First-principles data

We ran HSE06 on sodium in an interstitial position (Na_i) in diamond cubic silicon (Fd-3m) (defect charge of +1) (remark: its small supercell probably lowers the symmetry) and found that its Na–Si distance to the 4 nearest Si neighbors is 2.49 Å, its spring constant along the Na–Si axis for each of the 4 nearest Si atoms is 4.7 eV/Å², its d(Na–Si) for the 5th–10th nearest Si atoms is 2.77 Å and its bond-stretching force constant k between Na and its 5th through 10th closest Si atoms is 2.2 eV/Å².